Task: estimate the DFT (PBE) result for Mg₂CuO₃ (Immm) (-1.6% uniaxial strain along [010]).
Answer: net magnetic moment μ 0.11 μB/atom

Q: What does DFT (r2SCAN) give for Sr₂PdAu₃Ge₄ (C222)?
A: The calculated E_gap is 0.00 eV.

Task: estimate the DFT (PBE) result for Ba2AsTaS6 (R-3).
Answer: V/N 24.2 Å3/atom

Q: What does DFT (PBEsol) give for Mn₂PtNi₉ (P4/mmm)?
A: The net magnetic moment μ is 0.99 μB/atom.

Task: estimate the LAK result for PtNiSi₄ (R3̄m).
Answer: density of states within about 0.2 eV of the Fermi energy 0.298 states/eV per atom

Task: estimate the MACE-MPA-0 (machine-learned potential) result for a sheet of Sn2Pt2S4Te3Se (+3% uniaxial strain along a shortest lattice vector).
Answer: E_strain 6.260 meV atom⁻¹ and uniaxial stress (tension positive) 1.614 N/m

In the lab, TiSe2 (P-3m1) shows a = 3.54, c = 6.01 Å (1T) and a density of 5.26 g/cm³ (hexagonal).
Task: estimate the r2SCAN+D3(BJ) result for 1T-TiSe2 (P-3m1).
Answer: unit cell dimension a 3.535 Å, unit-cell parameter c 6.035 Å, density 5.233 g/cm³, mean nearest-neighbour (NN) spacing 2.546 Å, shortest center-to-vertex distance in the Ti coordination polyhedron 2.546 Å and distance from Ti to its farthest first-shell neighbor 2.546 Å

Q: What does PBE0@PBE give for Mg₂SiGeO₆ (R3)?
A: The calculated minimum direct energy gap is 6.025 eV.

Task: estimate the PBE+D3(BJ) result for α-HgS (-3% biaxial strain in the (0001) plane, other dimensions held).
Answer: lowest zone-center optical phonon frequency (negative if imaginary) 35.06 cm⁻¹

Task: estimate the GFN1-xTB (tight binding) result for Ga3AlP3As (R3m) (-3% biaxial strain in the (11-20) plane).
Answer: V/N 21.5 Å3/atom

Q: What does WC give for Sn₂ZrTiO₆ (Pmm2) (remark: doubtful: it includes the strain energy of another functional's geometry)?
A: The E_f is -2.41 eV atom⁻¹.

Task: estimate the rev-vdW-DF2 result for PbSn3O4 (Cm) (at 0.5 GPa).
Answer: unit cell dimension a 5.086 Å, b-axis length 4.709 Å, unit-cell parameter c 11.93 Å, density 7.293 g/cm³, mean nearest-neighbour (NN) spacing 2.168 Å and shortest center-to-vertex distance in the Sn coordination polyhedron 2.122 Å

Q: What does DFT (r2SCAN) give for Sc₂AlN₃ (Immm) (+1.5% biaxial strain in the (001) plane) (remark: doubtful)?
A: The effective mass of electrons is 0.35 m_e.

Q: What does DFT (LDA) give for AgC₁₂ (P6/mmm)?
A: The V/N is 10.8 Å3/atom.

Q: What does DFT (r2SCAN) give for Sc₂In₂GaN₅ (Cm) (+3% shear strain between [100] and [010])?
A: The mean nearest-neighbour (NN) spacing is 2.185 Å, the shortest center-to-vertex distance in the Sc coordination polyhedron is 2.182 Å and the distance from Sc to its farthest first-shell neighbor is 2.346 Å.

Task: estimate the optB88-vdW result for ordered GeS₀.₅Se₀.₅ (R3̄m).
Answer: E_f -0.37 eV atom⁻¹

Q: What does SCAN give for SrBaTi2O6 (Pmm2) (remark: doubtful: it includes the strain energy of another functional's geometry)?
A: The E_f is -3.48 eV atom⁻¹.

Task: estimate the DFT (PBEsol) result for NdCoO₃ (Pm3̄m).
Answer: density of states within about 0.4 eV of the Fermi energy 1.849 states/eV per atom and maximum spin magnetic moment on a single atom 2.838 μ_B

Task: estimate the DFT (PBE) result for TiVO₄ (Cmmm) (-1% uniaxial strain along [001]).
Answer: unit cell dimension a 6.538 Å, b-axis length 6.597 Å, unit-cell parameter c 2.874 Å, density 4.363 g/cm³, mean nearest-neighbour (NN) spacing 1.928 Å and shortest center-to-vertex distance in the O coordination polyhedron 1.919 Å

When Cu2O (Pn-3m) is measured, the band gap is 2.17 eV (cuprite).
Task: estimate the hybrid DFT (HSE06) result for cuprite Cu₂O.
Answer: calculated minimum direct energy gap 2.131 eV

Experiment gives In0.5Al0.5N (alloy, wurtzite, P63mc) an optical gap of 2.56 eV (film, sputtered on sapphire, degenerate n-type 10^20-10^21 cm-3, Burstein-Moss shifted).
Task: estimate the revPBE result for ordered In₀.₅Al₀.₅N (Pmn2₁) (at 3 GPa).
Answer: calculated E_gap 1.09 eV

Task: estimate the DFT (PBE) result for H-LaBO₃.
Answer: calculated E_gap 4.09 eV

Task: estimate the EAM (force field) result for Ti₂MoFe (P2/m) (-1% uniaxial strain along [001]) (remark: doubtful: it relaxed to a cell whose proportions differ from the given one's by over 8%).
Answer: E_strain 0.638 meV atom⁻¹ and uniaxial stress (tension positive) -1.369 GPa

Q: What does DFT (PBE) give for La₅CrSn₃ (P6₃/mcm)?
A: The maximum spin magnetic moment on a single atom is 3.780 μ_B.

Measurements on unstrained BiFeO3 (R3c) find an ordered moment of 3.75 μB (for Fe).
Q: What does vdW-DF-C09 give for BiFeO₃ (P4mm) (+3% biaxial strain in the (001) plane)?
A: The maximum spin magnetic moment on a single atom is 3.741 μ_B.

Q: What does revTPSS give for Hf₃Nb₂WN₆ (Cmmm)?
A: The density of states within about 0.4 eV of the Fermi energy is 0.437 states/eV per atom.

Task: estimate the DFT (PBEsol) result for wurtzite Si₀.₅Ge₀.₅ (+3.6% biaxial strain in the (0001) plane).
Answer: E_strain 31.89 meV atom⁻¹ and half-trace of the in-plane stress tensor (compression negative) 6.072 GPa

Task: estimate the DFT (LDA) result for ordered Sn₀.₂₅Si₀.₇₅ (P3m1) (+3.6% uniaxial strain along [1-100], other dimensions held).
Answer: lowest zone-center optical phonon frequency (negative if imaginary) 72.41 cm⁻¹

Q: What does DFT (PBE) give for Ag₄CuInSn₂ (Pm) (-1% biaxial strain in the (010) plane) (remark: doubtful)?
A: The E_strain is 0.951 meV atom⁻¹.

Task: estimate the LAK result for HfCrO₂ (P321).
Answer: net magnetic moment μ 0.56 μB/atom

Q: What does DFT (PBE) give for CdSnN₂ (R3m)?
A: The density of states within about 0.2 eV of the Fermi energy is 0.160 states/eV per atom and the average vF is 1.896 10⁵ m/s.

Task: estimate the PBEsol+SOC result for ordered Ta₀.₅Nb₀.₅N (P6̄m2).
Answer: density of states within about 0.2 eV of the Fermi energy 0.192 states/eV per atom and average vF 4.561 10⁵ m/s